First-principles data

DFT (r2SCAN) gives a neutral Sr vacancy (site 1 of 2) in RaSr3S4 (Cmmm) (32-atom cell) a mean outward relaxation of the nearest neighbours around the defect of 0.110 Å and a largest displacement of a host atom of 0.128 Å. DFT (PBEsol) gives a neutral vacant Ge site (Va_Ge) in EuAu₂Ge₂ (#139) (supercell of 25 atoms) a mean outward relaxation of the nearest neighbours around the defect of -0.293 Å and a largest displacement of a host atom of 0.528 Å. DFT (r2SCAN) gives a neutral vacant Al site (Va_Al) (site 1 of 3) in InAl₅As₆ (#146) (supercell of 24 atoms) a mean outward relaxation of the nearest neighbours around the defect of -0.152 Å and a largest displacement of a host atom of 0.205 Å. hybrid DFT (HSE06) predicts that a neutral vacant Zr site (Va_Zr) (site 1 of 2) in zirconia (#12) (supercell of 36 atoms) has a mean outward relaxation of the nearest neighbours around the defect of 0.043 Å and a largest displacement of a host atom of 0.589 Å. hybrid DFT (HSE06) predicts that a neutral In-on-Ga antisite in InGa2Al2N5 (Imm2) (30-atom cell) has a mean outward relaxation of the nearest neighbours around the defect of 0.146 Å and a largest displacement of a host atom of 0.159 Å. r²SCAN+D3(BJ) gives a neutral vacant Ga site (Va_Ga) (site 1 of 3) in gallium(II) sulfide (#12) (supercell of 36 atoms) a mean outward relaxation of the nearest neighbours around the defect of 0.171 Å and a largest displacement of a host atom of 0.413 Å. rVV10 gives a neutral vacant C site (Va_C) (site 2 of 2) in germanium carbide (#10) (supercell of 32 atoms) a mean outward relaxation of the nearest neighbours around the defect of -0.140 Å and a largest displacement of a host atom of 0.278 Å. DFT (r2SCAN) predicts that a neutral Sr vacancy (site 4 of 5) in Sr14CaMg (P4/mmm) (32-atom cell) has a mean outward relaxation of the nearest neighbours around the defect of -0.026 Å and a largest displacement of a host atom of 0.108 Å.